a-Si$_3$N$_4$ surface at coverages of 4.3 nm⁻² for NH$_2$ and 4.3 nm⁻² for NH, C atom (bonded to H, O and C, and to N of the surface) of intact adsorbed butanal, at a coverage of 0.86/nm² by r2SCAN ΔSCF on r2SCAN+rVV10 geometries (remark: not checked against measurements; one small patch, and a learned potential made the glass; the surface is metastable, as it has a lower form; at best metastable, as a reacted form is lower) → core-level C 1s binding-energy shift (relative to C bonded to H, O and C in gaseous butanal) -2.50 eV, initial-state part of the C 1s shift (relative to C bonded to H, O and C in gaseous butanal) -0.42 eV, final-state (screening) part of the C 1s shift (relative to C bonded to H, O and C in gaseous butanal) -2.08 eV
a-Al$_2$O$_3$ functionalized with OH at 7.2 groups/nm², C atom (bonded to 3 H and C) of intact adsorbed RuCpEt(CO)2, at a coverage of 0.90/nm² by HSE06 ΔSCF on r2SCAN+rVV10 geometries (remark: not checked against measurements; one small patch, and a learned potential made the glass; the surface is metastable, as it has a lower form) → core-level C 1s binding-energy shift (relative to C bonded to 3 H and C in gaseous RuCpEt(CO)2) -0.26 eV
(101) face of alpha-cristobalite (SiO$_2$) bearing 4.9 silicon-bonded CH$_3$ groups per square nanometer, C atom (in C4F6; bonded to 2 F and C) of reacted hexafluorobutadiene (turned into C5H3F6 (with CH3 from the slab, on Si)), at a coverage of 0.61/nm² by PBEsol ΔSCF on r2SCAN+rVV10 geometries (remark: not checked against measurements; other products may be lower) → core-level C 1s binding-energy shift (relative to C bonded to 2 F and C in gaseous C4F6) -1.56 eV
O-precovered Ru(0001) (0.25 ML, hcp sites, 2×2), C atom (bonded to 2 O) of intact adsorbed CO2, at a coverage of 0.99/nm² by RPBE ΔSCF on r2SCAN+rVV10 geometries (remark: not checked against measurements) → core-level C 1s binding-energy shift (relative to C bonded to 2 O in gaseous CO2, after adding the adsorbate-free surface's work function) -3.20 eV
Si-terminated bare CoSi$_2$(111) surface (outermost trilayer Si-Co-Si), C atom (in C6H18N3Sn; bonded to 3 H and N; one of 6 alike) of reacted Sn(NMe2)4 (split into C6H18N3Sn (on Co and Si) and C2H6N (on Si)), at a coverage of 0.91/nm² by r2SCAN ΔSCF on r2SCAN+rVV10 geometries (remark: not checked against measurements; other products may be lower) → core-level C 1s binding-energy shift (relative to C bonded to 3 H and N in gaseous Sn(NMe2)4, after adding the adsorbate-free surface's work function) -0.11 eV, initial-state part of the C 1s shift (relative to C bonded to 3 H and N in gaseous Sn(NMe2)4, after adding the adsorbate-free surface's work function) 1.97 eV, final-state (screening) part of the C 1s shift (relative to C bonded to 3 H and N in gaseous Sn(NMe2)4, after adding the adsorbate-free surface's work function) -2.08 eV
hydroxylated m-HfO$_2$(001) at a bridging OH coverage of 7.6 nm⁻², C atom (in C8H25HfN4; bonded to 3 H and N; C-N 1.45 Å; one of 6 alike) of reacted Hf(NMe2)4 (turned into C8H25HfN4 (with H from the slab, on Hf and O)), at a coverage of 0.95/nm² by PBEsol ΔSCF on r2SCAN+rVV10 geometries (remark: not checked against measurements; other products may be lower) → core-level C 1s binding-energy shift (relative to C bonded to 3 H and N in gaseous Hf(NMe2)4) 0.02 eV
4H-SiC (P63mc), Si on C's site next to a vacancy of C, 4H polytype, charge +2, on the C site with 4 Si at 1.89 Å, atom: C with 4 Si at 1.81 to 1.94 Å, 3.1 Å from the defect by r2SCAN ΔSCF (remark: such values missed their lab check) → core-level C 1s binding-energy shift (relative to the same site in the perfect crystal) 1.08 eV, core-level C 1s binding-energy shift (relative to the mean over C's sites in the perfect crystal) 1.05 eV, initial-state part of the C 1s shift (relative to the same site in the perfect crystal) 1.17 eV, final-state (screening) part of the C 1s shift (relative to the same site in the perfect crystal) -0.09 eV
Mo(110) with half a monolayer of O adsorbed at three-fold hollows in a (2×1) pattern, C atom (bonded to 3 H and N; one of 6 alike) of intact adsorbed ZrCp(NMe2)3, at a coverage of 0.89/nm² by RPBE ΔSCF on r2SCAN+rVV10 geometries (remark: not checked against measurements; at best metastable, as a reacted form is lower) → core-level C 1s binding-energy shift (relative to C bonded to 3 H and N in gaseous ZrCp(NMe2)3, after adding the adsorbate-free surface's work function) -0.46 eV
amorphous Si2N2O with 1.7 NH2, 3.4 OH and 3.4 NH per nm², C atom (in C2H4O; bonded to H, O and C, and to N of the surface) of reacted MeCHO (turned into C2H6NO (with NH2 from the slab, on Si)), coverage 0.85 per nm² by PBEsol ΔSCF on r2SCAN+rVV10 geometries (remark: not checked against measurements; one small patch, and a learned potential made the glass; the surface is metastable, as it has a lower form; other products may be lower) → core-level C 1s binding-energy shift (relative to C bonded to H, O and C in gaseous MeCHO) -1.55 eV
dimerized Si(100) (2×1) with a monolayer of H, one on each dimer atom, C atom (in C6H10; bonded to 2 H and 2 C; one of 2 alike) of reacted 3-hexyne (inserted into a surface Si-Si bond), at a coverage of 0.85/nm² by HSE06 ΔSCF on r2SCAN+rVV10 geometries (remark: not checked against measurements; other products may be lower) → core-level C 1s binding-energy shift (relative to C bonded to 2 H and 2 C in gaseous hexyne) -1.78 eV
hydroxylated m-ZrO$_2$($\bar{1}$11) at a bridging OH coverage of 4.5 nm⁻², C atom (bonded to H and 2 C; one of 3 alike) of intact adsorbed pyridine, at a coverage of 0.75/nm² by HSE06 ΔSCF on r2SCAN+rVV10 geometries (remark: not checked against measurements) → core-level C 1s binding-energy shift (relative to C bonded to H and 2 C in gaseous pyridine, 1.39 and 1.39 Å from its heavy neighbours) -0.32 eV
bare, unpassivated (001) surface of the C54 polymorph of TiSi$_2$, C atom (bonded to 2 H, C and Ga, and to Ti of the surface) of intact adsorbed GaEt3, at a coverage of 0.64/nm² by RPBE ΔSCF on r2SCAN+rVV10 geometries (remark: not checked against measurements; the thin slab distorts; the surface is metastable, as it has a lower form; at best metastable, as a reacted form is lower) → core-level C 1s binding-energy shift (relative to C bonded to 2 H, C and Ga in gaseous GaEt3, after adding the adsorbate-free surface's work function) -1.67 eV
clean RuAl(110) slab, C atom (in C2CoNO3; bonded to O and Co) of reacted Co(CO)3(NO) (split into C2CoNO3 (on Al and Ru) and CO (on Ru)), at a coverage of 1.00/nm² by r2SCAN ΔSCF on r2SCAN+rVV10 geometries (remark: not checked against measurements; other products may be lower) → core-level C 1s binding-energy shift (relative to C bonded to O and Co in gaseous Co(CO)3(NO), after adding the adsorbate-free surface's work function) -3.36 eV, initial-state part of the C 1s shift (relative to C bonded to O and Co in gaseous Co(CO)3(NO), after adding the adsorbate-free surface's work function) -0.59 eV, final-state (screening) part of the C 1s shift (relative to C bonded to O and Co in gaseous Co(CO)3(NO), after adding the adsorbate-free surface's work function) -2.77 eV
Ir(111)-(2×2)-O (θ = 1/4, fcc sites), C atom (in CO; bonded to O, and to O of the surface) of reacted dicobalt hexacarbonyl tert-butylacetylene (split into C10H10Co2O4 (on Ir), CO (on Ir and O) and CO2 (with O from the slab, with no bond to the surface)), at a coverage of 0.98/nm² by RPBE ΔSCF on r2SCAN+rVV10 geometries (remark: not checked against measurements; other products may be lower) → core-level C 1s binding-energy shift (relative to C bonded to O and Co in gaseous CCTBA, after adding the adsorbate-free surface's work function) 1.07 eV
bare β-Ga2O3(010), C atom (in C5HF6O2; bonded to 3 F and C; C-F 1.33 to 1.35 Å, C-C 1.56 Å) of reacted hexafluoroacetylacetone (enol) (split into C5HF6O2 (on Ga and O) and H (on O)), coverage 0.73 per nm² by r2SCAN ΔSCF on r2SCAN+rVV10 geometries (remark: not checked against measurements; the surface is metastable, as it has a lower form; other products may be lower) → core-level C 1s binding-energy shift (relative to C bonded to 3 F and C in gaseous Hhfac, 1.32, 1.34, 1.35 and 1.54 Å from its heavy neighbours) -1.31 eV, initial-state part of the C 1s shift (relative to C bonded to 3 F and C in gaseous Hhfac, 1.32, 1.34, 1.35 and 1.54 Å from its heavy neighbours) -0.21 eV, final-state (screening) part of the C 1s shift (relative to C bonded to 3 F and C in gaseous Hhfac, 1.32, 1.34, 1.35 and 1.54 Å from its heavy neighbours) -1.10 eV
clean TiN(100) slab, C atom (bonded to H, C and S, and to Ti of the surface; one of 2 alike) of intact adsorbed thiophene, at a coverage of 0.86/nm² by RPBE ΔSCF on r2SCAN+rVV10 geometries (remark: not checked against measurements) → core-level C 1s binding-energy shift (relative to C bonded to H, C and S in gaseous thiophene, after adding the adsorbate-free surface's work function) -3.81 eV